Relaxed structures from a DFT study of these cases:
- O on C's site with added H near the interface of nitrided SiO2 on the polar faces of 4H-SiC
- O on C's site near the interface of nitrided SiO2 on the polar faces of 4H-SiC

They can include metastable forms and reference structures, such as a clean host or a free molecule. Learned potentials proposed many of the starting structures, and made any amorphous part.

A periodic cell (C82H4N13O63Si122, charge +1), relaxed in r2SCAN:
284
Lattice="11.0972 0 0 -0.4268 11.089 0 -0.4669 -0.38 26.8402" pbc="T T T"
C 7.99 0.713 0.538
C 2.027 2.075 0.717
C 3.284 7.301 0.71
C 0.205 7.969 0.708
C 10.13 2.954 0.798
C 6.344 6.527 0.766
N 5.008 1.392 0.924
C 1.217 5.075 0.868
N 8.379 8.801 0.892
N 5.409 9.58 0.868
N 10.546 10.986 0.902
N 7.099 3.623 0.976
N 4.197 4.3 0.979
N 9.255 5.841 1.016
N 2.453 10.264 0.95
Si 7.107 10.023 1.246
Si 9.73 1.15 1.3
Si 6.686 1.915 1.341
Si 5.031 7.866 1.274
Si 1.996 8.567 1.338
Si 10.048 9.307 1.302
Si 1.58 0.34 1.355
Si 3.76 2.603 1.356
Si 0.765 3.347 1.42
Si 8.781 4.15 1.427
Si 5.846 4.79 1.438
Si 2.947 5.528 1.429
Si 8.053 7.092 1.403
Si 4.143 10.773 1.355
Si -0.154 6.266 1.471
C 1.583 0.393 3.25
C 9.688 1.147 3.21
C 6.716 1.87 3.239
C 5 7.786 3.197
C 1.998 8.512 3.237
C 10.129 9.255 3.217
C 7.134 10.042 3.183
C 4.149 10.747 3.248
C 3.719 2.605 3.258
C 0.751 3.349 3.293
C 8.837 4.102 3.3
C 5.861 4.839 3.306
C 2.888 5.576 3.3
C -0.113 6.301 3.325
C 7.986 7.071 3.283
Si 8.841 10.503 3.838
Si 6.284 0.155 3.868
Si 3.294 0.884 3.882
Si 0.304 1.618 3.873
Si 8.412 2.365 3.879
Si 5.433 3.101 3.893
Si 2.46 3.84 3.907
Si 10.553 4.574 3.917
Si 7.562 5.341 3.915
Si 4.591 6.076 3.899
Si 1.598 6.8 3.903
Si 9.696 7.553 3.9
Si 6.704 8.312 3.852
Si 3.719 9.02 3.854
Si 0.728 9.755 3.867
C 6.289 0.152 5.774
C 3.3 0.887 5.782
C 0.306 1.619 5.769
C 8.421 2.362 5.778
C 5.441 3.105 5.788
C 2.457 3.847 5.797
C 10.558 4.582 5.804
C 7.566 5.336 5.801
C 4.592 6.076 5.792
C 1.598 6.804 5.801
C 9.697 7.55 5.794
C 6.702 8.296 5.768
C 3.725 9.018 5.767
C 0.736 9.751 5.77
C 8.843 10.495 5.75
Si 1.59 0.388 6.381
Si 9.698 1.123 6.383
Si 6.718 1.872 6.406
Si 3.738 2.612 6.404
Si 0.745 3.342 6.391
Si 8.84 4.092 6.39
Si 5.862 4.833 6.414
Si 2.891 5.576 6.401
Si -0.118 6.317 6.394
Si 7.982 7.063 6.4
Si 5.003 7.796 6.408
Si 2.024 8.53 6.397
Si 10.124 9.276 6.39
Si 7.137 10.012 6.394
Si 4.157 10.746 6.392
C 1.593 0.385 8.265
C 9.702 1.117 8.271
C 6.723 1.875 8.302
C 3.744 2.617 8.291
C 0.746 3.34 8.278
C 8.838 4.093 8.27
C 5.861 4.831 8.312
C 2.899 5.577 8.29
C -0.118 6.323 8.301
C 7.984 7.059 8.3
C 5.001 7.788 8.313
C 2.03 8.536 8.306
C 10.126 9.28 8.294
C 7.141 10.005 8.294
C 4.163 10.745 8.291
Si 1.199 5.078 8.844
Si -0.104 -0.088 8.924
Si 7.999 0.639 8.928
Si 5.016 1.382 8.927
Si 2.048 2.091 8.884
Si 10.105 2.846 8.863
Si 7.143 3.601 8.935
Si 9.248 5.807 8.882
Si 6.28 6.555 8.942
Si 0.317 8.072 8.887
Si 8.42 8.783 8.928
Si 5.435 9.508 8.934
Si 2.455 10.275 8.91
Si 4.161 4.337 8.95
Si 3.299 7.293 8.951
C 10.099 2.839 10.719
C 1.199 5.09 10.723
C -0.094 -0.096 10.838
C 8.003 0.636 10.828
C 5.015 1.383 10.823
C 2.052 2.083 10.755
C 7.163 3.61 10.836
C 9.266 5.806 10.811
C 6.289 6.551 10.843
C 0.319 8.067 10.845
C 8.43 8.78 10.828
C 5.431 9.491 10.837
C 2.454 10.281 10.808
C 4.154 4.344 10.864
C 3.275 7.292 10.897
Si -0.107 6.301 11.056
Si 0.733 3.327 11.178
Si 9.719 1.141 11.44
Si 6.721 1.881 11.444
Si 2.031 8.587 11.39
Si 4.173 10.748 11.448
Si 1.603 0.406 11.496
Si 3.723 2.604 11.466
Si 8.889 4.058 11.464
Si 5.879 4.824 11.489
Si 2.856 5.541 11.541
Si 7.997 7.062 11.452
Si 5.004 7.761 11.492
Si 10.113 9.292 11.479
Si 7.134 10.004 11.454
H 0.358 6.194 12.766
C 0.737 3.329 12.906
O 2.042 8.886 13.122
C 9.743 1.149 13.335
C 6.706 1.876 13.31
C 8.026 7.04 13.314
C 7.131 9.991 13.34
C 4.164 10.698 13.333
C 3.715 2.567 13.366
C 8.931 4.047 13.387
C 5.921 4.819 13.391
C 4.943 7.706 13.402
C 10.152 9.268 13.384
C 1.609 0.391 13.509
C 2.852 5.403 13.457
C -0.034 6.223 13.816
Si 0.37 1.806 13.912
Si 8.423 2.344 13.936
Si 2.242 3.663 13.903
Si 7.663 5.313 13.95
Si 3.719 8.994 13.948
Si 6.279 0.154 13.952
Si 3.365 0.862 14.017
Si 5.44 3.114 14.003
Si -0.349 4.318 14.029
Si 9.697 7.558 14.046
Si 6.705 8.252 13.98
Si 8.823 10.536 13.96
Si 4.563 5.932 14.067
Si 0.715 9.739 14.088
Si 1.753 6.507 14.534
C 0.763 3.198 15.235
H 6.691 8.244 15.457
O 3.469 9.076 15.529
O 3.657 0.963 15.632
O 8.413 2.179 15.569
O 7.875 5.445 15.565
O 8.567 10.725 15.584
N 6.319 0.404 15.687
O 4.594 5.682 15.705
N 9.461 7.723 15.734
N 0.786 9.138 15.712
N 5.386 3.098 15.757
Si 2.233 8.079 16.125
Si 7.941 0.744 16.205
N 1.676 6.289 16.236
Si 5.073 1.454 16.306
H 0.77 3.131 16.321
Si 8.903 6.28 16.509
Si -0.545 8.632 16.731
Si 4.998 4.48 16.76
O 10.193 5.313 16.826
Si 0.493 6.004 17.396
O 2.623 8.259 17.701
O 7.928 0.864 17.776
O 3.874 3.89 17.81
O 6.08 5.14 17.78
O 8.12 6.791 17.794
O -0.027 7.514 17.781
O 9.958 9.691 17.786
O 4.921 1.508 17.915
Si 6.79 6.351 18.589
Si 3.956 2.55 18.741
O 5.839 7.655 18.71
O 0.97 5.437 18.838
O 2.486 1.906 18.889
O 0.15 0.709 18.953
O 1.879 10.317 19.096
Si 2.395 8.778 19.197
Si 9.999 10.416 19.23
Si 7.596 0.312 19.256
O 5.936 10.345 19.253
Si 1.68 0.668 19.507
Si 5.426 8.862 19.717
O 8.489 10.606 19.692
O 3.834 8.845 19.932
O 7.359 5.858 20.012
O 1.399 7.783 20.029
O 7.442 1.643 20.149
Si 0.591 6.362 20.137
O 4.547 2.768 20.218
O 10.046 6.291 20.224
O -0.405 9.768 20.585
O 8.874 3.875 20.792
Si 8.737 5.507 20.794
O 1.559 0.722 21.137
O 6.12 8.514 21.127
Si 7.892 2.687 21.313
O 1.124 5.68 21.496
Si 5.079 2.611 21.735
O 6.51 3.368 21.842
Si 0.226 10.634 21.828
O 7.606 10.431 22.142
O 5.395 1.076 22.17
O 8.545 5.993 22.311
O 8.621 1.858 22.506
Si 6.593 9.224 22.479
O 10.538 0.117 22.718
O 3.959 3.158 22.754
O 1.211 9.857 22.857
Si 8.975 0.347 22.979
Si 1.264 5.805 23.083
O 5.335 9.823 23.293
O 7.342 8.142 23.37
Si 7.697 6.59 23.518
O 2.349 6.93 23.487
Si 5.261 0.241 23.55
O 1.795 4.39 23.629
O 6.351 5.708 23.688
O -0.125 6.183 23.796
O 3.699 0.204 23.883
Si 3.167 3.674 24.055
Si 2.011 10.346 24.185
O 8.626 0.026 24.55
O 6.127 0.888 24.786
O 4.173 4.687 24.816
O 4.583 7.333 24.77
Si 2.984 7.538 24.829
Si 5.271 5.864 24.861
O 8.584 6.57 24.856
O 2.558 9.067 24.987
O 1.483 0.134 25.146
O 2.66 2.519 25.072
Si 10.076 6.082 25.132
O -0.052 2.189 25.209
O 8.266 2.378 25.35
Si 7.6 0.875 25.492
O 9.951 4.492 25.478
Si 1.419 1.662 25.678
Si 9.728 2.928 25.815
O 2.498 6.703 26.145
O -0.315 7.17 26.149
O 6.132 5.844 26.225
H 0.792 4.707 26.617

A periodic cell (C82H4N13O63Si122, charge +3), relaxed in r2SCAN:
284
Lattice="11.0972 0 0 -0.4268 11.089 0 -0.4669 -0.38 26.8402" pbc="T T T"
C 7.985 0.695 0.541
C 2.026 2.053 0.709
C 3.286 7.285 0.704
C 0.207 7.945 0.699
C 10.13 2.932 0.793
C 6.347 6.506 0.757
N 5.006 1.369 0.922
C 1.216 5.052 0.862
N 8.378 8.778 0.888
N 5.408 9.558 0.865
N 2.45 10.241 0.943
N 10.543 10.963 0.897
N 7.097 3.599 0.973
N 4.195 4.277 0.974
N 9.254 5.817 1.012
Si 7.106 10.001 1.236
Si 1.577 0.317 1.343
Si 9.728 1.129 1.292
Si 6.682 1.894 1.338
Si 3.757 2.58 1.345
Si 5.032 7.844 1.266
Si 1.994 8.544 1.332
Si 10.047 9.283 1.289
Si 4.141 10.749 1.345
Si 0.764 3.324 1.412
Si 8.779 4.127 1.419
Si 5.844 4.769 1.426
Si 2.947 5.507 1.415
Si 8.053 7.069 1.395
Si -0.155 6.242 1.462
C 1.579 0.368 3.245
C 9.685 1.123 3.209
C 6.712 1.847 3.238
C 4.998 7.761 3.195
C 1.994 8.488 3.235
C 10.127 9.229 3.213
C 7.132 10.017 3.181
C 4.145 10.722 3.243
C 3.715 2.582 3.254
C 0.747 3.324 3.29
C 8.835 4.077 3.297
C 5.859 4.817 3.302
C 2.884 5.553 3.293
C -0.116 6.275 3.321
C 7.986 7.046 3.28
Si 6.703 8.285 3.841
Si 3.715 8.994 3.843
Si 8.841 10.476 3.828
Si 6.281 0.129 3.855
Si 3.29 0.859 3.868
Si 0.301 1.595 3.864
Si 8.41 2.343 3.871
Si 5.428 3.078 3.879
Si 2.455 3.818 3.896
Si 10.55 4.549 3.909
Si 7.561 5.317 3.905
Si 4.586 6.051 3.889
Si 1.594 6.774 3.893
Si 9.695 7.526 3.892
Si 0.724 9.73 3.856
C 6.284 0.124 5.769
C 3.296 0.86 5.776
C 0.303 1.596 5.772
C 8.417 2.339 5.779
C 5.435 3.08 5.781
C 2.45 3.821 5.796
C 10.553 4.555 5.804
C 7.563 5.309 5.8
C 4.581 6.047 5.793
C 1.592 6.775 5.799
C 9.696 7.519 5.794
C 6.701 8.265 5.765
C 3.718 8.99 5.766
C 0.732 9.725 5.769
C 8.842 10.466 5.751
Si 1.587 0.361 6.363
Si 9.693 1.098 6.365
Si 6.711 1.847 6.384
Si 3.732 2.586 6.381
Si 0.739 3.322 6.384
Si 8.838 4.07 6.387
Si 5.858 4.808 6.393
Si 2.877 5.547 6.396
Si -0.12 6.287 6.395
Si 7.986 7.032 6.395
Si 5.001 7.768 6.388
Si 2.014 8.5 6.384
Si 10.123 9.24 6.382
Si 7.134 9.982 6.373
Si 4.151 10.718 6.372
C 1.591 0.358 8.267
C 9.692 1.09 8.268
C 6.71 1.85 8.293
C 3.736 2.589 8.282
C 0.739 3.32 8.292
C 8.837 4.074 8.284
C 5.858 4.805 8.301
C 2.877 5.543 8.31
C -0.119 6.287 8.305
C 7.992 7.024 8.31
C 5 7.759 8.303
C 2.014 8.499 8.309
C 10.128 9.235 8.3
C 7.134 9.973 8.285
C 4.154 10.717 8.288
Si 10.1 2.824 8.848
Si 7.98 0.607 8.888
Si 5.005 1.356 8.902
Si 2.038 2.075 8.857
Si 7.139 3.577 8.911
Si 4.161 4.308 8.912
Si 1.162 5.061 8.891
Si 9.278 5.789 8.925
Si 6.284 6.527 8.918
Si 3.296 7.269 8.913
Si 0.304 8.003 8.921
Si 8.416 8.75 8.912
Si 5.429 9.479 8.907
Si 2.449 10.229 8.88
Si -0.54 10.961 8.881
C 10.089 2.809 10.726
C -0.106 -0.128 10.807
C 7.964 0.601 10.802
C 4.996 1.358 10.821
C 2.049 2.059 10.753
C 7.147 3.58 10.826
C 4.17 4.308 10.843
C 1.166 5.048 10.809
C 6.288 6.525 10.832
C 8.421 8.754 10.824
C 5.417 9.465 10.825
C 2.455 10.221 10.812
C 9.299 5.785 10.859
C 3.28 7.263 10.868
C 0.309 8 10.886
Si 0.719 3.276 11.198
Si 9.671 1.095 11.334
Si 1.609 0.357 11.371
Si 6.7 1.859 11.422
Si 3.72 2.589 11.438
Si 8.864 4.046 11.427
Si 2.873 5.508 11.4
Si 8.001 7.025 11.433
Si 2.009 8.521 11.364
Si 10.116 9.25 11.442
Si 7.119 9.967 11.428
Si 4.168 10.722 11.42
Si 5.886 4.807 11.467
Si -0.092 6.258 11.52
Si 5.008 7.735 11.452
C 0.698 3.192 13.006
O 2.051 8.732 13.196
C 9.658 1.069 13.269
C 6.676 1.858 13.3
H 2.385 6.498 13.278
C 8.003 7.033 13.308
C 7.094 9.966 13.325
C 4.136 10.713 13.328
C 3.694 2.622 13.374
C 8.879 4.001 13.369
C 5.923 4.817 13.396
C 2.886 5.512 13.381
C 4.943 7.71 13.379
C 10.139 9.253 13.358
C 1.624 0.326 13.455
Si 0.276 1.532 13.515
C -0.113 6.203 13.497
Si 8.382 2.313 13.92
Si 2.236 3.703 13.892
Si 10.642 4.34 13.921
Si 3.73 9.006 13.874
Si 8.775 10.465 13.938
Si 6.263 0.144 13.953
Si 3.354 0.888 14.007
Si 5.447 3.12 14.015
Si 7.67 5.313 13.952
Si 9.684 7.539 13.985
Si 6.694 8.239 13.969
Si 0.697 9.711 14.042
Si 4.612 5.957 14.065
Si 1.289 5.927 14.737
C 0.995 4.188 15.257
H 6.669 8.227 15.448
O 3.378 8.832 15.424
O 8.424 2.13 15.544
O 3.638 0.956 15.62
O 7.989 5.442 15.557
O 8.538 10.694 15.555
N 6.291 0.393 15.688
O 4.532 5.661 15.684
N 9.512 7.78 15.683
N 0.752 9.349 15.726
N 5.387 3.097 15.763
N 1.648 6.767 16.136
Si 7.92 0.713 16.213
Si 5.056 1.46 16.323
H 1.01 3.963 16.317
Si 2.118 8.433 16.358
Si 8.932 6.369 16.501
Si -0.639 8.813 16.704
Si 5.02 4.498 16.763
O 10.286 5.52 16.896
Si 0.531 6.301 17.432
O 6.127 5.21 17.703
O 8.109 6.921 17.733
O 7.893 0.858 17.776
O 3.913 3.939 17.828
O 0.015 7.796 17.796
O 2.614 8.593 17.844
O 9.827 9.843 17.752
O 4.87 1.52 17.921
Si 6.818 6.404 18.566
O 5.847 7.686 18.73
Si 3.988 2.613 18.793
O 1.132 5.69 18.781
O 0.251 0.757 18.869
O 2.492 2.062 18.998
Si 10.018 10.539 19.221
Si 7.605 0.389 19.306
O 5.993 10.365 19.332
Si 2.449 8.953 19.424
O 2.047 10.514 19.402
Si 1.689 0.829 19.629
Si 5.499 8.873 19.793
O 8.549 10.793 19.757
O 7.446 5.849 19.926
O 7.445 1.758 20.134
O 1.422 7.906 20.123
O 3.913 8.851 20.064
O 4.651 2.837 20.226
O 10.124 6.307 20.185
Si 0.664 6.452 20.184
O -0.364 9.861 20.538
Si 8.791 5.56 20.792
O 8.93 3.934 20.864
O 1.386 0.923 21.223
O 6.228 8.463 21.16
Si 7.934 2.738 21.352
O 1.194 5.697 21.486
Si 5.136 2.652 21.767
Si 0.201 10.696 21.848
O 6.561 3.415 21.904
O 7.566 10.464 22.144
O 5.443 1.107 22.161
O 8.544 6.166 22.249
O 8.671 1.859 22.496
Si 6.597 9.234 22.523
O 10.503 0.023 22.784
O 3.981 3.166 22.755
O 1.264 9.912 22.784
Si 8.954 0.342 23.003
Si 1.296 5.803 23.091
O 5.289 9.83 23.25
Si 5.264 0.261 23.534
Si 7.706 6.645 23.524
O 2.363 6.941 23.487
O 7.338 8.204 23.476
O 1.819 4.385 23.619
O 6.371 5.742 23.667
O 3.699 0.257 23.842
O -0.114 6.158 23.77
Si 3.188 3.673 24.065
Si 2.034 10.372 24.148
O 8.597 0.013 24.562
O 6.117 0.883 24.786
O 4.197 4.692 24.813
O 8.608 6.549 24.841
O 4.6 7.339 24.773
Si 3.004 7.557 24.825
Si 5.293 5.872 24.851
O 2.591 9.094 24.939
O 1.491 0.133 25.115
O 2.666 2.525 25.081
Si 10.097 6.06 25.119
O -0.052 2.173 25.2
O 8.261 2.369 25.348
Si 7.585 0.871 25.505
O 9.963 4.475 25.47
Si 1.422 1.655 25.667
Si 9.729 2.912 25.809
O 2.498 6.727 26.135
O -0.3 7.146 26.139
O 6.153 5.839 26.217
H 0.79 4.68 26.611

A periodic cell (C82H4N13O63Si122, charge +2, net moment 1 μB), relaxed in r2SCAN:
284
Lattice="11.0972 0 0 -0.4268 11.089 0 -0.4669 -0.38 26.8402" pbc="T T T"
C 7.992 0.712 0.546
C 2.031 2.071 0.718
C 3.291 7.298 0.702
C 0.212 7.963 0.696
C 10.134 2.952 0.8
C 6.348 6.526 0.761
N 5.011 1.391 0.927
C 1.221 5.071 0.869
N 8.382 8.799 0.892
N 5.412 9.578 0.87
N 2.456 10.263 0.948
N 10.549 10.984 0.903
N 7.102 3.621 0.977
N 4.2 4.297 0.979
N 9.258 5.838 1.014
Si 7.11 10.02 1.248
Si 9.734 1.149 1.304
Si 6.688 1.915 1.346
Si 5.034 7.864 1.275
Si 2 8.564 1.331
Si 10.052 9.303 1.295
Si 1.583 0.338 1.358
Si 3.763 2.601 1.358
Si 0.769 3.345 1.423
Si 8.784 4.149 1.429
Si 5.849 4.789 1.437
Si 2.951 5.526 1.427
Si 8.056 7.089 1.402
Si 4.146 10.771 1.356
Si -0.151 6.263 1.468
C 9.691 1.148 3.216
C 6.718 1.871 3.244
C 5.002 7.784 3.2
C 2.001 8.51 3.234
C 10.133 9.253 3.215
C 7.137 10.041 3.187
C 1.585 0.392 3.253
C 3.72 2.605 3.262
C 0.753 3.348 3.297
C 8.84 4.102 3.303
C 5.863 4.84 3.309
C 2.89 5.575 3.301
C -0.111 6.3 3.324
C 7.988 7.069 3.284
C 4.151 10.747 3.25
Si 8.845 10.502 3.838
Si 6.286 0.154 3.868
Si 3.296 0.883 3.883
Si 0.307 1.619 3.878
Si 8.415 2.367 3.883
Si 5.434 3.101 3.895
Si 2.461 3.841 3.91
Si 10.555 4.574 3.92
Si 7.565 5.34 3.918
Si 4.591 6.074 3.901
Si 1.6 6.798 3.902
Si 9.698 7.551 3.9
Si 6.707 8.31 3.852
Si 3.721 9.019 3.852
Si 0.73 9.753 3.865
C 6.29 0.154 5.779
C 3.301 0.888 5.787
C 0.308 1.623 5.78
C 8.422 2.367 5.786
C 5.44 3.105 5.794
C 2.456 3.847 5.805
C 10.558 4.583 5.81
C 7.566 5.336 5.809
C 4.589 6.073 5.8
C 1.598 6.803 5.802
C 9.699 7.55 5.796
C 6.704 8.295 5.772
C 3.725 9.018 5.768
C 0.738 9.752 5.773
C 8.845 10.497 5.754
Si 1.592 0.389 6.381
Si 9.698 1.128 6.383
Si 6.719 1.875 6.406
Si 3.737 2.613 6.405
Si 0.744 3.349 6.403
Si 8.843 4.097 6.402
Si 5.862 4.833 6.415
Si 2.884 5.574 6.409
Si -0.117 6.318 6.403
Si 7.988 7.062 6.404
Si 5.003 7.795 6.404
Si 2.023 8.528 6.395
Si 10.125 9.275 6.389
Si 7.139 10.013 6.389
Si 4.157 10.745 6.388
C 1.596 0.389 8.275
C 9.7 1.127 8.278
C 6.723 1.881 8.312
C 3.742 2.617 8.301
C 0.744 3.353 8.301
C 8.842 4.103 8.29
C 5.859 4.829 8.32
C 2.884 5.573 8.309
C -0.118 6.327 8.302
C 7.99 7.058 8.31
C 5 7.786 8.314
C 2.026 8.532 8.307
C 10.127 9.281 8.295
C 7.14 10.008 8.296
C 4.162 10.745 8.296
Si -0.107 -0.084 8.908
Si 7.998 0.642 8.922
Si 5.016 1.382 8.922
Si 2.041 2.103 8.887
Si 10.107 2.857 8.874
Si 7.15 3.608 8.941
Si 4.155 4.339 8.948
Si 1.171 5.1 8.895
Si 9.274 5.82 8.922
Si 6.283 6.554 8.93
Si 3.294 7.289 8.937
Si 0.309 8.058 8.904
Si 8.421 8.785 8.918
Si 5.435 9.507 8.922
Si 2.454 10.264 8.902
C 10.101 2.851 10.745
C -0.097 -0.074 10.825
C 8 0.64 10.832
C 5.018 1.378 10.832
C 2.047 2.094 10.772
C 1.158 5.112 10.786
C 9.288 5.827 10.843
C 6.283 6.546 10.834
C 0.313 8.086 10.831
C 8.425 8.788 10.826
C 5.428 9.485 10.834
C 2.459 10.264 10.822
C 7.167 3.616 10.863
C 4.149 4.34 10.877
C 3.269 7.28 10.894
Si 0.726 3.346 11.22
Si 9.714 1.151 11.427
Si 6.724 1.883 11.443
Si -0.099 6.358 11.403
Si 7.991 7.06 11.428
Si 2.011 8.56 11.362
Si 10.116 9.315 11.438
Si 7.13 10.005 11.44
Si 4.174 10.738 11.43
Si 1.608 0.399 11.452
Si 3.726 2.598 11.452
Si 8.905 4.085 11.47
Si 5.872 4.829 11.485
Si 2.828 5.53 11.513
Si 5.001 7.748 11.458
C 0.749 3.242 12.969
O 2.031 8.738 13.18
C 9.731 1.154 13.336
C 6.704 1.874 13.318
C -0.182 6.508 13.304
C 7.975 7.065 13.304
C 7.112 9.993 13.336
C 4.158 10.679 13.343
C 3.738 2.546 13.367
C 5.895 4.825 13.406
H 10.191 5.68 13.38
C 4.927 7.688 13.372
C 10.12 9.361 13.359
C 1.648 0.334 13.454
C 8.952 4.05 13.456
C 2.789 5.422 13.481
Si 0.396 1.663 13.894
Si 2.27 3.566 13.93
Si 3.715 8.97 13.855
Si 8.791 10.565 13.945
Si 6.278 0.15 13.957
Si 3.373 0.84 14.01
Si 8.412 2.337 13.955
Si 5.448 3.111 14.011
Si 7.643 5.334 13.959
Si 9.611 7.698 13.952
Si 6.665 8.259 13.965
Si 0.702 9.742 14.037
Si 4.526 5.936 14.091
Si -0.295 4.01 14.257
Si 1.281 6.024 14.353
C 0.852 2.877 15.331
H 6.64 8.251 15.446
O 3.351 8.7 15.392
O 3.655 0.916 15.631
O 8.405 2.166 15.589
O 7.846 5.482 15.573
O 8.555 10.719 15.579
N 6.307 0.392 15.695
O 4.534 5.673 15.725
N 9.46 7.769 15.666
N 0.755 9.237 15.699
N 5.371 3.092 15.765
N 1.535 6.559 15.962
Si 7.928 0.729 16.222
Si 5.062 1.447 16.313
Si 2.082 8.22 16.266
H 0.885 2.747 16.411
Si 8.885 6.341 16.462
O 10.218 5.393 16.745
Si -0.63 8.736 16.684
Si 5.003 4.482 16.769
Si 0.478 6.143 17.299
O 6.104 5.168 17.745
O -0.017 7.636 17.717
O 7.911 0.844 17.79
O 3.893 3.903 17.834
O 8.142 6.845 17.768
O 2.59 8.301 17.765
O 9.893 9.758 17.77
O 4.9 1.5 17.918
Si 6.814 6.37 18.571
O 1.054 5.563 18.69
O 5.858 7.666 18.716
Si 3.969 2.559 18.765
O 0.175 0.727 18.926
O 2.486 1.945 18.915
O 1.927 10.364 19.158
Si 9.995 10.46 19.236
Si 7.589 0.327 19.288
Si 2.4 8.822 19.29
O 5.942 10.345 19.294
Si 1.682 0.711 19.543
O 8.499 10.651 19.727
Si 5.453 8.854 19.753
O 7.402 5.84 19.964
O 1.382 7.806 20.045
O 3.856 8.825 19.966
O 10.09 6.23 20.145
Si 0.627 6.352 20.098
O 7.44 1.674 20.151
O 4.581 2.768 20.227
O -0.385 9.794 20.563
O 8.894 3.877 20.824
Si 8.765 5.504 20.78
O 1.519 0.771 21.16
O 6.147 8.485 21.15
Si 7.903 2.692 21.339
O 1.163 5.653 21.442
Si 5.101 2.605 21.753
Si 0.22 10.646 21.84
O 6.524 3.376 21.865
O 7.59 10.431 22.15
O 5.422 1.069 22.171
O 8.563 6.075 22.26
O 8.636 1.847 22.51
Si 6.592 9.217 22.508
O 10.524 0.08 22.733
O 3.966 3.135 22.754
O 1.232 9.865 22.834
Si 8.965 0.334 22.998
Si 1.283 5.787 23.048
O 5.318 9.815 23.292
O 7.344 8.152 23.411
Si 7.717 6.599 23.512
O 2.351 6.923 23.46
Si 5.266 0.239 23.557
O 1.815 4.375 23.59
O 6.382 5.699 23.676
O -0.112 6.153 23.757
O 3.7 0.214 23.87
Si 3.178 3.663 24.055
Si 2.022 10.346 24.179
O 8.618 0.013 24.563
O 4.592 7.321 24.721
O 6.129 0.883 24.79
O 4.192 4.679 24.799
Si 5.289 5.859 24.844
O 8.616 6.552 24.834
Si 2.994 7.526 24.807
O 2.571 9.058 24.961
O 1.49 0.128 25.137
O 2.658 2.521 25.075
Si 10.108 6.067 25.114
O -0.051 2.172 25.208
O 8.272 2.372 25.349
Si 7.6 0.873 25.508
O 9.974 4.481 25.469
Si 1.421 1.655 25.681
Si 9.735 2.921 25.818
O 2.522 6.698 26.13
O -0.293 7.159 26.131
O 6.136 5.856 26.216
H 0.798 4.699 26.618
